DFT results

SevenNet-l3i5 (machine-learned potential) predicts that manganese cobalt phosphide (MnCoP) [P-62m] has a lowest optical-branch frequency at the BZ center (negative for an imaginary mode) of 115.7 cm-1. DFT (PBEsol) predicts that ordered In0.25Ga0.75As0.25Sb0.75 [Amm2] has a lowest optical-branch frequency at the BZ center (negative for an imaginary mode) of 39.77 cm-1, a reflectance at 589 nm of 43.45 %, a RI at 589 nm of 3.990, a RI at 193 nm of 0.720 and an optical constant k at λ = 193 nm of 2.218. DFT-LDA predicts that intermetallic Ir2CdGa [Fm-3m] has a lowest optical-branch frequency at the BZ center (negative for an imaginary mode) of 125.2 cm-1. PET-OMAD-S (machine-learned potential) predicts that indium aluminum arsenide (In2AlAs3) [P-3m1] has a lowest optical-branch frequency at the BZ center (negative for an imaginary mode) of 61.86 cm-1. HSE06 hybrid DFT gives Mg6SnSiNF [F-43m] a lowest optical-branch frequency at the BZ center (negative for an imaginary mode) of -62.99 cm-1. GFN1-xTB (tight binding) gives intermetallic Nb8Pt [Fmmm] a lowest optical-branch frequency at the BZ center (negative for an imaginary mode) of 41.16 cm-1. MACE-MPA-0 (machine-learned potential) gives Tl5AgO2Te [P4/mmm] a lowest optical-branch frequency at the BZ center (negative for an imaginary mode) of -166.2 cm-1. PET-OMat-S (machine-learned potential) gives Al2TeSe2 [P1] a lowest optical-branch frequency at the BZ center (negative for an imaginary mode) of 48.57 cm-1. DFT (PBEsol) predicts that intermetallic RhCo2Ni [Pmm2] has a lowest optical-branch frequency at the BZ center (negative for an imaginary mode) of 127.9 cm-1. PET-OMat-S (machine-learned potential) predicts that intermetallic Co3IrNi2 [P2/m] has a lowest optical-branch frequency at the BZ center (negative for an imaginary mode) of 98.18 cm-1. r2SCAN meta-GGA predicts that intermetallic RuPt [P4/mmm] has a lowest optical-branch frequency at the BZ center (negative for an imaginary mode) of 154.8 cm-1. PET-MAD-S 1.6 (machine-learned potential) gives francium silver fluoride (Fr2AgF6) [Fm-3m] a lowest optical-branch frequency at the BZ center (negative for an imaginary mode) of -132.8 cm-1.